DFT results

Formula & Space group & System & Theory & Remark & Result & experimental value \\
\hline
Ti$_3$CN & R3m & - & GGA-PBEsol & - & density 4.97 g/cm³; energy above competing phases 75 meV/atom; states at Fermi level 0.69 per eV per atom & - \\
AuPd$_5$Ge & P4/mmm & - & r²SCAN & - & density 11.96 g/cm³; energy above competing phases 9 meV/atom; cohesive energy 4.24 eV/atom; states at Fermi level 0.36 per eV per atom & - \\
AlVFe$_2$ & P4/mmm & - & r²SCAN & the magnetic order is undecided & largest atomic moment 0.38 μB; magnetisation 0.00 T; size of the spin polarisation at Fermi level 0.00 %; lead of parallel spins over the best other order -1 meV per magnetic atom & - \\
Th$_6$Rb$_{12}$P$_2$Se$_{17}$ & P1 & - & r2SCAN+rVV10 & - & formation energy -1.69 eV/atom & - \\
Al$_4$SiO$_8$ & C2/m & - & r²SCAN & - & density 3.55 g/cm³; energy above competing phases 61 meV/atom; cohesive energy 6.40 eV/atom & Al4SiO8 (mullite): density = 3.08 g/cm³ (white fused mullite, 77.7% Al2O3) \\
Bi$_6$PbO$_{12}$ & P$\bar{1}$ & - & r²SCAN & - & formation energy -1.16 eV/atom & - \\
Hf2NH2 & P-3m1 & - & GGA-PBEsol & - & shear modulus 85 GPa; Young's modulus 224 GPa & - \\
Sm3VO7 & C2/m & - & r²SCAN & 4f moments left out & magnetic moment 0.00 μB/atom & - \\
ReB2-type RuB2 & P63/mmc & (10-11) surface & r2SCAN+rVV10 & - & surface energy 2.83 J/m2 & - \\
GaIn$_7$Se$_8$ & P6$_3$mc & (10$\bar{1}$0) facet & r²SCAN & - & surface energy 0.70 J/m2 & - \\
GeSeS & P4$_2$mc & - & vdW-DF-cx & - & density 4.34 g/cm³; energy above competing phases 35 meV/atom & GeSeS (α): density = 4 g/cm³ \\
Bi$_4$PbSe & P3m1 & - & r2SCAN+rVV10 & - & bulk modulus 33 GPa & - \\
Sc$_5$SbTe$_5$ & C2/m & (101) facet & r2SCAN+rVV10 & - & work function 3.85 eV & - \\
As2TeS2 & P21 & carriers: holes, per-atom: 0.1 & r²SCAN & - & superconducting temperature with 0.1 holes per atom in r2SCAN 4.4 K; superconducting temperature by anisotropic theory with 0.1 holes per atom in r2SCAN 4.9 K; electron-phonon coupling λ with 0.1 holes per atom in r2SCAN 0.86; logarithmic mean energy of the phonons that couple with 0.1 holes per atom in r2SCAN 7.5 meV & - \\
Ta$_2$Sn$_2$O$_9$ & P2/m & - & r²SCAN & - & density 6.90 g/cm³; energy above competing phases 62 meV/atom; cohesive energy 6.16 eV/atom & - \\
Ni$_2$RbP$_2$ & I4/mmm & - & r²SCAN & - & spin polarisation of the current, negative for the minority spin 0.00 %; lowest plasma frequency of any direction 0.92 eV; highest plasma frequency of any direction 5.79 eV; resistivity times mean free path 13.7 10⁻¹⁶ Ω m²; resistivity times mean free path, along the best axis 9.2 10⁻¹⁶ Ω m²; resistivity times mean free path, along the worst axis 371.2 10⁻¹⁶ Ω m² & - \\